Computed values

r2SCAN+rVV10 predicts that a substrate-free ZrO2 film 3 cation layers thick, cut parallel to the (101) plane of the tetragonal P42/nmc crystal (both surfaces with 4 × (2 F in place of one O) per 45 Å² cell each, indexed to a 3.6 Å × 3.6 Å × 5.2 Å cell) (remark: not checked against measurements; it may have no barrier to the lower form; only metastable) has a percent change in the distance between cation planes 1 and 2 with respect to the bulk (counting inward from each surface and averaging the two) of 0.7 %.

LC-ωPBE + transition-state theory with a kT/h prefactor predicts that a near-interface Si dangling bond with three C back-bonds at nitrided SiO2 on polar-face 4H-SiC (0.7 Å into the 4H-SiC from interface 1, the Si face, (0001), of 4H-SiC against nitrided SiO2, total charge 0, reaction: Si• + H2O → Si-OH + H) (remark: one path at one site in one model; the bonds that change differ from those named; not checked against measurements) has a log10 of the forward rate constant (s⁻¹) from the ZPE-corrected barrier at 125 °C of 2.4, a log10 of the forward rate constant (s⁻¹) from the ZPE-corrected barrier at 400 °C of 6.9, a log10 k_r (s⁻¹, ZPE-corrected, T = 125 °C) of -2.8 and a log10 k_r (s⁻¹, ZPE-corrected, T = 400 °C) of 3.8.

PBE0-D3(BJ)/SMD//B3LYP-D4 predicts that the rupture of the Ge–H bond of the Ge model cluster GeH(GeH3)F–H by HF(aq) (microsolvated by 3 extra waters, 1 mol/L etchant, associative route) (remark: this method missed its lab check; in ωB97M-V/SMD it lies below a neighboring minimum, so is no barrier from that side) has a free energy of activation from the separated reactants to the first transition state at 25 °C (Ge–F bond formation with 2 hydrogen transfers) of 43.3 kJ/mol.

harmonic transition-state theory on rev-vdW-DF2 gives the reaction ScCp2* → Sc(Cp)* + (Cp)* on Al/Sc-terminated Al3Sc(111) (remark: this method missed its lab check on barriers) a log10 of the forward rate constant in s⁻¹ at 200 °C of 6.9, a log10 of the forward rate constant in s⁻¹ at 300 °C of 8.0, a log10 of the forward rate constant in s⁻¹ at 400 °C of 8.7 and a 300 °C reverse rate constant per site at unit coverages, log10(k/s⁻¹) of 6.8.

transition-state theory on rev-vdW-DF2//r2SCAN+rVV10 gives the reaction O-H* + Hf(NMe2)4 → O-Hf(NMe2)3* + HNMe2 (Hf(NMe2)4 = tetrakis(dimethylamido)hafnium) at a full inhibitor layer of acetic acid (bound by AcOH + OH* → C2H3O2* + H2O; 3.4 per nm²), less one molecule per cell, on amorphous SiO2 film surface with an areal OH density of 4.1/nm² (1.45 nm² supercell, gas pressure 10 Pa) (remark: not checked against measurements; from a constrained structure, not a true saddle; one patch of a glass that a learned potential made; the slab has a lower form; with estimated vibrations) an E_a(from adsorbed state, 250 °C) in the Arrhenius rate law of 0.04 eV, a log10(k/s⁻¹) from the adsorbed state at 250 °C of 12.7, a log10 k_r (reverse reaction, k_r in s⁻¹) at 250 °C of -0.1 and a log10 of the reaction probability at 250 °C of -3.2.

rev-vdW-DF2//r2SCAN+rVV10 gives the reaction Mo(NtBu)2(NMe2)2 → Mo(NtBu)2(NMe2)* + NMe2* (Mo(NtBu)2(NMe2)2 = bis(tert-butylimido)bis(dimethylamido)molybdenum) at a full inhibitor layer of (dimethylamino)trimethylsilane (bound by SiMe3(NMe2) → SiC5H14N* + ½ H2; 2.0 per nm²) on clean Mo(110) (slab cell with a surface area of 1.54 nm²) (remark: not checked against measurements; the inhibitors move aside, over an unknown barrier) a saddle-point energy relative to the isolated reactants of 1.28 eV, a transition-state energy relative to the adsorbed state of 2.36 eV and a ΔE‡ shift of the TS level by the inhibitor (inhibited − uninhibited, best site on each) of 5.30 eV.

r2SCAN+rVV10 predicts that a reorganized amorphous Al2O3 surface with OH termination after HF adsorption to a coverage of 7.2 nm⁻² (A = 1.11 nm² per surface cell) (remark: a rebuilt layer, which a real surface needn't reach; one patch of a glass that a learned potential made) has an initial mean Bader charge of surface O later bonded to 1 added H of -1.62 e, a mean net atomic charge (Bader) after modification, surface O with 1 added H neighbours of -1.44 e, a ⟨d(O–Al)⟩ of the intact back bonds before modification for surface O bonded to 1 of the added H atoms of 1.869 Å and a d_bb(O–Al), mean over intact back bonds, after modification, surface O bonded to 1 added H of 1.833 Å.

PBE0-D3(BJ)//ωB97X-D3(BJ) predicts that the gas-phase dissociation ZnHBr → ZnBr + H (remark: not checked against measurements) has a bond cleavage energy at 0 K of 3.18 eV.

optB88-vdW//rev-vdW-DF2 gives the reaction Ta((CH3)3CN)(NH)* → Ta((CH3)3CN)* + NH* on N-terminated ε-TaN(10-11) (remark: this method puts whole depositions too far uphill) a surface reaction energy ΔE, each adsorbate in its own cell of 0.20 eV.

HSE06 predicts that a F–H defect pair (F_O–H_i) in B1 MgO (most stable geometry for each charge state) (remark: not checked against measurements) has a relaxation volume of the defect with charge 0 of 11.2 Å³, a biaxial strain coefficient of the formation energy, (001) plane, tensile strain positive, charge state q = 0 of -159 meV/%, a strain derivative of the defect formation energy for uniaxial stress along [110] (tensile strain positive), charge state 0, minimum over defect orientations of -111 meV/% and a highest slope of formation energy vs. tensile strain among defect orientations, uniaxial stress along [110], charge 0 of -41 meV/%.

r2SCAN+rVV10 on rev-vdW-DF2 geometries predicts that an ordered monolayer of the amine C8H19N (R-NH2 → RNH2*, R = octyl) on clean Cu(111) (remark: not checked against measurements; a small difference, which magnifies errors) has a reaction energy per additional molecule as coverage goes from 3.64 to 4.55 nm⁻² (negative if favourable) of -0.9 eV.

ωB97M-V//ωB97X-D3(BJ) predicts that the gas-phase dissociation CH2FCH=CH2⁺ → CH2FCHCH + H⁺ (parent molecule: 3-fluoropropene) (remark: not checked against measurements) has a D(0 K) of 8.42 eV.

PBE0-D3(BJ)//ωB97X-D3(BJ) predicts that the gas-phase dissociation Ga(allyl)Me → GaMe + allyl (remark: not checked against measurements) has a bond cleavage energy at 0 K of 0.82 eV.

LDA gives 4 ML MoSe2 with layer sequence (AbA)(BcB)(CaC)(BcB) (bottom-up stacking notation, uppercase anions) (remark: not checked against measurements; the LDA lacks long-range dispersion) a binding energy per interface between layers of 12.91 meV/Å².

ωB97X-D3(BJ) gives the abstraction reaction RhH(CO)4 + CH3 → Rh(CO)4 + CH4 in the gas phase a net atomic charge of Rh in the first product by Hirshfeld partitioning of 0.12 e, a new C–H bond length in the second product of 1.10 Å, a C–H Mayer bond order in the second product (new bond) of 1.00 and a C Hirshfeld charge (product 2) of -0.17 e.

r2SCAN with semicore states predicts that an O atom (bonded to 1 In and 2 Ga at 1.87 to 2.10 Å) in amorphous InGaZnO4 (cooled at 3 K/ps) (defect-free, quenched sample 1) (remark: such values missed their lab check; a learned potential made the glass) has a ¹⁷O QCC (C_Q) of 6.05 MHz.

RPBE on rescaled r2SCAN geometries gives a suspended (0001)-oriented film, 4.93 nm in thickness, of MoP in P-6m2, hexagonal (atomic layers: 31, termination: Mo on both faces) a g(E_F), electronic density of states per atom at the Fermi level of 0.484 states/(eV atom).

transition-state theory on CCSD(T)//PBE0-D3(BJ) gives the gas-phase reaction PH2(hmds) → PH + SiMe3(NHSiMe3) (hmds: bis(trimethylsilyl)amido) (remark: not checked against measurements; the products need a change of spin) a log10 of the high-pressure-limit rate constant in s⁻¹ at 200 °C of -11.6, a log10 of the high-pressure-limit rate constant in s⁻¹ at 300 °C of -7.2 and a log10 of the high-pressure-limit rate constant in s⁻¹ at 400 °C of -4.2.

RPBE//PBE0-D3(BJ) gives the gas-phase reaction Si(CH3)3(N(CH3)2) → Si(CH3)3(N(CH2)(CH3)) + H (remark: not checked against measurements) a 298 K enthalpy of reaction of 349.0 kJ/mol.

rev-vdW-DF2 gives Br in place of one Sc atom 4.8 Å below the Sc-terminated ScSi(010) surface (axes c < a < b, Br relaxes off the site) (remark: run without spin, though it may be magnetic; metastable, as a structure with a displaced host atom lies lower) a height of Br relative to the top atomic plane of the clean surface of -3.90 Å, a Br off-centering distance of 0.92 Å, a distance between Br and the closest Si atom of 2.48 Å, a distance between Br and the closest Sc atom of 2.92 Å, an atoms-in-molecules (AIM) charge of bromine of -0.75 e and a largest shift in a host atom's position of 0.66 Å.

PBEsol on r2SCAN+rVV10 geometries gives a shorted capacitor of tetragonal (P4mm) PbTiO3 (001) between V(001) electrodes (16 cation planes thick, ending in TiO2 below and PbO above, bcc V strained to fit the film, abrupt single-domain model, polarized away from the top interface) (remark: not checked against measurements; the electrode is strained by up to 7.9%; sensitive to the k-mesh; carriers spilled into the film in r2SCAN+rVV10, so barriers and fields reflect a pinned band edge, not the interface) an internal electric field along the film normal (positive along the polarization) of -1.0 MV/cm.

r2SCAN-D4/SMD//B3LYP-D4 gives the aqueous cleavage of the Si-C bond of Si(OH)3-CH2Cl (a cluster model of a low-k film, as made or after a plasma) by water (3 further explicit waters, in pure water, associative path) (remark: this method missed its lab check) a complexation free energy at 25 °C (reactant complex minus separated reactants) of 4.0 kJ/mol, a ΔG of the adduct intermediate with respect to the separate reactants at 25 °C of 51.7 kJ/mol, a G(TS2) − ΣG(isolated reactants) for Si–C breaking with 2 H transfers at 25 °C of 155.4 kJ/mol and a G_rel of the product complex (25 °C, reference: infinitely separated reactants) of -92.9 kJ/mol.

transition-state theory on CCSD(T)//PBE0-D3(BJ) gives the gas-phase reaction Al(NEtMe)3 + H2O → Al(NEtMe)2(OH) + HNEtMe (remark: not checked against measurements; the reactants first form a complex; the barrier from the reactants' complex may be much higher) a log10 of the effective first-order rate constant in s⁻¹ for 100 Pa of coreactant at 200 °C of 6.6, a log10 of the effective first-order rate constant in s⁻¹ for 100 Pa of coreactant at 300 °C of 5.7 and a log10 of the effective first-order rate constant in s⁻¹ for 100 Pa of coreactant at 400 °C of 5.1.

rev-vdW-DF2 predicts that Ga_Rh in RhAl(110) (Al/Rh-terminated, site depth 0.2 Å) (remark: this method missed its lab check on pure metals) has an E_form(Ga_Rh) with respect to GaH3(g) − 3/2 H2(g) and solid Rh of -0.54 eV and a ΔE_seg (this site minus the equivalent site at 4.3 Å depth) of -2.06 eV.